First-principles data

According to GGA-PBEsol, thortveitite-type magnesium pyroarsenate [C2/m, monoclinic] (under uniaxial strain of +1.6% in the [100] direction) (remark: doubtful) has a lowest optical phonon at the zone centre (negative if imaginary) of -84.78 cm⁻¹.

According to MACE-MPA-0 (machine-learned potential), GaAlO3 [R3m, rhombohedral] has a volume of 9.8 Å³/atom.

At the TPSS level, BaMoS4 [I4_1/a, tetragonal] (under uniaxial strain of -2% in the [001] direction) shows a hole mass (harmonic mean over directions) of 1.292 m_e.

According to SevenNet-0 (machine-learned potential), ZnHgSeTe [P3m1, trigonal] has a shear modulus (Hill average) of 12.27 GPa, a Young's modulus (Hill average) of 33.60 GPa, an elastic constant C11 of 57.37 GPa, an elastic constant C12 of 36.02 GPa, an elastic constant C13 of 31.59 GPa and an elastic constant C33 of 72.05 GPa.

According to GGA-PBE, half-Heusler YNiBi has a volume of 22.7 Å³/atom.

At the GGA-PBE level, CaLaAuSi3 [Amm2] (remark: doubtful: it includes the strain energy of another functional's geometry) shows a formation energy of -0.66 eV/atom.

At the r²SCAN level, Cd3CoMn8O16 [C222, orthorhombic] shows a largest spin moment on one atom of 3.740 μB.

According to GGA-PBEsol, GeSiC2 [Pmm2, orthorhombic] has a density of states within about 0.2 eV of the Fermi level of 0.258 states/eV per atom and a mean Fermi velocity of 7.633 10⁵ m/s.

According to PBEsol+SOC, WAg [Cmmm, orthorhombic] has a density of states within about 0.2 eV of the Fermi level of 0.652 states/eV per atom and a mean Fermi velocity of 5.314 10⁵ m/s.

At the GGA-PBEsol level, BaFe2PAs [I4mm] shows a density of states within about 0.2 eV of the Fermi level of 0.556 states/eV per atom.

When MgSiO3 (orthorhombic) is measured, the bulk modulus is 107.79 GPa (single crystal, 298 K, adiabatic, Hill average from single-crystal constants, Brillouin scattering). According to rigid-ion Morse (force field), LiNbO3-type magnesium metasilicate has a bulk modulus of 208 GPa.

According to PET-MAD-S 1.6 (machine-learned potential), a sheet of Ge2CO2 (+3% biaxial strain in its plane) has a lowest optical phonon at the zone centre (negative if imaginary) of 175.1 cm⁻¹.

At the MACE-MPA-0 (machine-learned potential) level, NbZr2TiO8 [P-4m2, tetragonal] shows a lowest optical phonon at the zone centre (negative if imaginary) of -136.4 cm⁻¹.

At the HSE level, TiSi3O8 [Immm] (on the lattice of SnSi3O8) shows a calculated smallest direct gap of 3.404 eV.

At the revTPSS level, HfCl3 [P63/mcm] (at 0.5 GPa) (remark: doubtful) shows a density of states within about 0.2 eV of the Fermi level of 0.358 states/eV per atom.

Experiment gives unstrained Ge3N4 (hexagonal) a density of 5.25 g/cm³ (powder, 298 K). Experiment gives unstrained Ge3N4 (β, P63/m) a = 8.028, c = 3.077 Å. At the GGA-PBEsol level, β-germanium nitride [P6_3/m, hexagonal] (-1.5% (0001) biaxial strain) shows a lattice constant a of 7.936 Å, a lattice constant c of 3.108 Å, a density of 5.367 g/cm³, a mean distance to the nearest neighbour of 1.824 Å, a shortest distance from N to its first shell of neighbours of 1.817 Å and a longest distance from N to its first shell of neighbours of 1.834 Å.